Computed values

formula  space group  theory  α_direct at λ = 589 nm [per μm]  ideal solar cell efficiency for a 0.5 μm thick absorber with direct absorption only [%]
GePtS  P2₁3  r2SCAN shifted to the HSE06 gap  16  18.2
GaMo₄S₄Se₄  F-43m  r2SCAN shifted to the HSE06 gap  5.9  21.1
pyrite-type N₂Sn  -  r2SCAN shifted to the HSE06 gap  0.00  8.7
GaNbNi  F-43m  r2SCAN shifted to the HSE06 gap  66  1.6
CaH₆MnNa  F-43m  r2SCAN shifted to the HSE06 gap  0.00  3.3
Cu2S  Pn-3m  r2SCAN shifted to the HSE06 gap  0.00  9.7
Rb2TiAt6  Fm-3m  r2SCAN shifted to the HSE06 gap + spin-orbit coupling  14  31.2
cubic perovskite CsF₃Hg  -  r2SCAN shifted to the HSE06 gap  0.00  0.0
fluorite-type N₂U  -  r2SCAN shifted to the HSE06 gap  24  21.7
Cr₂S₂Se₂Zn  F-43m  r2SCAN shifted to the HSE06 gap  0.32  17.2
Cs₄NaO₁₂Pu₃  Im-3m  r2SCAN shifted to the HSE06 gap  0.00  11.6
Co₅RhS₈  F-43m  r2SCAN shifted to the HSE06 gap  82  14.3
AlBa₂S₆U  Fm-3m  r2SCAN shifted to the HSE06 gap  0.94  16.1
B20 OsSi  -  r2SCAN shifted to the HSE06 gap + spin-orbit coupling  22  24.4
rock-salt CaTe  Fm-3m  r2SCAN shifted to the HSE06 gap + spin-orbit coupling  0.00  1.3
Ba₂ErO₆Ru  Fm-3m  r2SCAN shifted to the HSE06 gap  0.00  5.9
AgLiTe  F-43m  r2SCAN shifted to the HSE06 gap  4.7  28.5
Li2Po  Fm-3m  r2SCAN+rVV10 shifted to the HSE06 gap  0.00  8.2
rock-salt MnSe  -  r2SCAN shifted to the HSE06 gap  0.00  2.6
Co₄InO₈  Cm  r2SCAN+U shifted to the HSE06 gap  0.34  17.2
InMgNbRu  F-43m  r2SCAN shifted to the HSE06 gap  96  19.0
Gd₂O₇Pb₂  Fd-3m  r2SCAN shifted to the HSE06 gap  0.00  4.0
half-Heusler PdSnZr  -  r2SCAN shifted to the HSE06 gap  45  10.4
CaMgSi  F-43m  r2SCAN shifted to the HSE06 gap  21  16.1